Computed values

r2SCAN+rVV10 gives the neutral potassium vacancy (16-fold site) in K7TaAs4 [Pmn2_1] (24-site supercell, all Δμ = 0 relative to the elemental phases) a formation energy of 1.23 eV.
LDA gives the neutral titanium vacancy (site 1 of 3) in Ti5Co6Cu [C2/m] (24-site supercell, all Δμ = 0 relative to the elemental phases) (remark: doubtful: it includes the strain energy of another functional's geometry) a formation energy of 3.07 eV.
r2SCAN gives a neutral palladium antisite on the manganese site in HfMnPd6 [P4/mmm] (32-site supercell, all Δμ = 0 relative to the elemental phases) a formation energy of 1.50 eV.
PBEsol gives the neutral cobalt vacancy (next to 6 Co, 1 Ni and 5 Pd) in Co5Pd4Ni3 [Cm] (36-site supercell, all Δμ = 0 relative to the elemental phases) a formation energy of 1.44 eV.
PET-OMAD-S (machine-learned potential) predicts that the neutral lead vacancy (site 2 of 3) in Pb3CdSn3Te7 [P1] (28-site supercell, all Δμ = 0 relative to the elemental phases) has a formation energy of 1.09 eV.
PBEsol gives the neutral selenium vacancy in a sheet of WMoS3Se (36-site supercell, all Δμ = 0 relative to the elemental phases) a formation energy of 2.55 eV.
PBEsol predicts that a neutral Si vacancy (site 2 of 4) in Sr4Zn2AlSi5 [P-6m2] (36-atom cell, from the pure elements) has a formation energy of 0.14 eV.
r2SCAN gives a neutral carbon self-interstitial in VTaC2 [P3] (36-site supercell, all Δμ = 0 relative to the elemental phases) a formation energy of -0.27 eV.
r2SCAN-L gives a neutral arsenic antisite on the indium site (next to 4 P) in In3Ga5P5As3 [Pmm2] (32-site supercell, all Δμ = 0 relative to the elemental phases) (remark: doubtful: it includes the strain energy of another functional's geometry) a formation energy of 2.18 eV.
SOGGA11 gives a neutral germanium antisite on the silicon site (site 2 of 2) in Ge5Si2C [Cm] (32-site supercell, all Δμ = 0 relative to the elemental phases) (remark: doubtful: it includes the strain energy of another functional's geometry) a formation energy of 0.07 eV.
r2SCAN+D3(BJ) gives a neutral Cu interstitial in AgSe2O5 [P-1] (32-atom cell, from the pure elements) (remark: doubtful: it includes the strain energy of another functional's geometry) a formation energy of -0.35 eV.
PBEsol predicts that a neutral silicon antisite on the germanium site in Sn2GeSi [Ama2] (32-site supercell, all Δμ = 0 relative to the elemental phases) has a formation energy of 0.17 eV.
rev-vdW-DF2 gives the neutral titanium vacancy (next to 6 Se) in Hf3Ti2S2Se8 [P3m1] (45-site supercell, all Δμ = 0 relative to the elemental phases) (remark: doubtful: it includes the strain energy of another functional's geometry) a formation energy of 4.99 eV.
TM gives a neutral O interstitial in KTl [Cmce] (24-atom cell, Tl-rich) (remark: doubtful: it includes the strain energy of another functional's geometry) a formation energy of -2.42 eV.
r2SCAN gives a neutral yttrium antisite on the aluminum site in Y3Ag2Al [P-3m1] (36-site supercell, all Δμ = 0 relative to the elemental phases) a formation energy of 2.49 eV.
PET-OMat-S (machine-learned potential) gives the neutral indium vacancy (8-fold site) in Mg2RhIn3 [Pmma] (24-site supercell, all Δμ = 0 relative to the elemental phases) a formation energy of 1.40 eV.